DFT results

Task: estimate the Boltzmann equation in r²SCAN+U result for Cu2ZnMn3O8 (space group #212) (remark: without scattering by spins).
Answer: ratio of the best direction's lattice thermal conductivity to the worst's at 300 K by the Boltzmann equation in r2SCAN+U 1.00, lattice thermal conductivity in its worst direction at 300 K by the Boltzmann equation in r2SCAN+U 5.45 W/(m K), mean lattice thermal conductivity at 300 K by the Boltzmann equation in r2SCAN+U 5.45 W/(m K) and mean lattice thermal conductivity in r2SCAN+U at 300 K in grains of 50 nm 2.5 W/(m K)

Q: What does Boltzmann equation in r²SCAN+U give for Mg2VO3 (space group #164) (remark: without scattering by spins)?
A: The ratio of the best direction's lattice thermal conductivity to the worst's at 300 K by the Boltzmann equation in r2SCAN+U is 1.36, the lattice thermal conductivity in its worst direction at 300 K by the Boltzmann equation in r2SCAN+U is 24.96 W/(m K), the mean lattice thermal conductivity at 300 K by the Boltzmann equation in r2SCAN+U is 31.02 W/(m K) and the mean lattice thermal conductivity in r2SCAN+U at 300 K in grains of 50 nm is 17.0 W/(m K).

Q: What does Boltzmann equation in r²SCAN+U give for SrCu3O4 (space group #223) (remark: without scattering by spins)?
A: The ratio of the best direction's lattice thermal conductivity to the worst's at 300 K by the Boltzmann equation in r2SCAN+U is 1.00, the lattice thermal conductivity in its worst direction at 300 K by the Boltzmann equation in r2SCAN+U is 11.28 W/(m K) and the mean lattice thermal conductivity at 300 K by the Boltzmann equation in r2SCAN+U is 11.28 W/(m K).

Task: estimate the Boltzmann equation in r²SCAN+U result for In2V2O7 (space group #12) (remark: without scattering by spins).
Answer: ratio of the best direction's lattice thermal conductivity to the worst's at 300 K by the Boltzmann equation in r2SCAN+U 1.08, lattice thermal conductivity in its worst direction at 300 K by the Boltzmann equation in r2SCAN+U 4.34 W/(m K), mean lattice thermal conductivity at 300 K by the Boltzmann equation in r2SCAN+U 4.49 W/(m K) and mean lattice thermal conductivity in r2SCAN+U at 300 K in grains of 20 nm 2.35 W/(m K)

Q: What does Boltzmann equation in r²SCAN+U give for GaV3O8 (space group #8) (remark: without scattering by spins)?
A: The ratio of the best direction's lattice thermal conductivity to the worst's at 300 K by the Boltzmann equation in r2SCAN+U is 2.33, the lattice thermal conductivity in its worst direction at 300 K by the Boltzmann equation in r2SCAN+U is 2.30 W/(m K) and the mean lattice thermal conductivity in r2SCAN+U at 300 K is 3.61 W/(m K).

Task: estimate the Boltzmann equation in r²SCAN+U result for CeMnTeO6 (space group P-31c) (remark: without scattering by spins).
Answer: ratio of the best direction's lattice thermal conductivity to the worst's at 300 K by the Boltzmann equation in r2SCAN+U 1.01, lattice thermal conductivity in its worst direction at 300 K by the Boltzmann equation in r2SCAN+U 5.24 W/(m K) and mean lattice thermal conductivity in r2SCAN+U at 300 K 5.28 W/(m K)

Task: estimate the Boltzmann equation in r²SCAN+U result for paramelaconite (Cu4O3) (remark: without scattering by spins).
Answer: ratio of the best direction's lattice thermal conductivity to the worst's at 300 K by the Boltzmann equation in r2SCAN+U 1.36, lattice thermal conductivity in its worst direction at 300 K by the Boltzmann equation in r2SCAN+U 12.51 W/(m K) and mean lattice thermal conductivity in r2SCAN+U at 300 K 15.49 W/(m K)

Q: What does Boltzmann equation in r²SCAN+U give for V2SiO4 (space group #227) (remark: without scattering by spins)?
A: The ratio of the best direction's lattice thermal conductivity to the worst's at 300 K by the Boltzmann equation in r2SCAN+U is 1.00, the lattice thermal conductivity in its worst direction at 300 K by the Boltzmann equation in r2SCAN+U is 39.59 W/(m K) and the mean lattice thermal conductivity in r2SCAN+U at 300 K is 39.6 W/(m K).

Q: What does Boltzmann equation in r²SCAN+U give for CuCrO4 (space group P-1) (remark: without scattering by spins)?
A: The ratio of the best direction's lattice thermal conductivity to the worst's at 300 K by the Boltzmann equation in r2SCAN+U is 3.86, the lattice thermal conductivity in its worst direction at 300 K by the Boltzmann equation in r2SCAN+U is 1.74 W/(m K), the mean lattice thermal conductivity at 300 K by the Boltzmann equation in r2SCAN+U is 4.43 W/(m K) and the mean lattice thermal conductivity in r2SCAN+U at 300 K in grains of 50 nm is 2.9 W/(m K).

Task: estimate the Boltzmann equation in r²SCAN+U result for SrCoGe2O6 (space group C2/c) (remark: without scattering by spins).
Answer: ratio of the best direction's lattice thermal conductivity to the worst's at 300 K by the Boltzmann equation in r2SCAN+U 1.36, lattice thermal conductivity in its worst direction at 300 K by the Boltzmann equation in r2SCAN+U 4.17 W/(m K) and mean lattice thermal conductivity in r2SCAN+U at 300 K 4.92 W/(m K)

Q: What does Boltzmann equation in r²SCAN+U give for Mg2MnSbO6 (space group #1) (remark: without scattering by spins)?
A: The ratio of the best direction's lattice thermal conductivity to the worst's at 300 K by the Boltzmann equation in r2SCAN+U is 1.39, the lattice thermal conductivity in its worst direction at 300 K by the Boltzmann equation in r2SCAN+U is 9.29 W/(m K) and the mean lattice thermal conductivity in r2SCAN+U at 300 K is 11.54 W/(m K).

Task: estimate the Boltzmann equation in r²SCAN+U result for VO (space group Pmmn) (remark: without scattering by spins).
Answer: ratio of the best direction's lattice thermal conductivity to the worst's at 300 K by the Boltzmann equation in r2SCAN+U 1.32, lattice thermal conductivity in its worst direction at 300 K by the Boltzmann equation in r2SCAN+U 55.67 W/(m K), mean lattice thermal conductivity at 300 K by the Boltzmann equation in r2SCAN+U 63.90 W/(m K) and mean lattice thermal conductivity in r2SCAN+U at 300 K in grains of 20 nm 16.04 W/(m K)

Q: What does Boltzmann equation in r²SCAN+U give for HfVO4 (space group #12) (remark: without scattering by spins)?
A: The ratio of the best direction's lattice thermal conductivity to the worst's at 300 K by the Boltzmann equation in r2SCAN+U is 1.77, the lattice thermal conductivity in its worst direction at 300 K by the Boltzmann equation in r2SCAN+U is 5.55 W/(m K) and the mean lattice thermal conductivity at 300 K by the Boltzmann equation in r2SCAN+U is 7.47 W/(m K).

Task: estimate the Boltzmann equation in r²SCAN+U result for fresnoite-type Rb2V3O8 (remark: without scattering by spins).
Answer: ratio of the best direction's lattice thermal conductivity to the worst's at 300 K by the Boltzmann equation in r2SCAN+U 3.05, lattice thermal conductivity in its worst direction at 300 K by the Boltzmann equation in r2SCAN+U 0.42 W/(m K) and mean lattice thermal conductivity in r2SCAN+U at 300 K 0.994 W/(m K)

Task: estimate the Boltzmann equation in r²SCAN+U result for ZnMnTi2O6 (space group #146) (remark: without scattering by spins).
Answer: ratio of the best direction's lattice thermal conductivity to the worst's at 300 K by the Boltzmann equation in r2SCAN+U 1.23, lattice thermal conductivity in its worst direction at 300 K by the Boltzmann equation in r2SCAN+U 5.16 W/(m K) and mean lattice thermal conductivity in r2SCAN+U at 300 K 5.93 W/(m K)

Task: estimate the Boltzmann equation in r²SCAN+U result for RbNaCoO3 (space group C2/c) (remark: without scattering by spins).
Answer: ratio of the best direction's lattice thermal conductivity to the worst's at 300 K by the Boltzmann equation in r2SCAN+U 2.64, lattice thermal conductivity in its worst direction at 300 K by the Boltzmann equation in r2SCAN+U 2.41 W/(m K) and mean lattice thermal conductivity in r2SCAN+U at 300 K 3.90 W/(m K)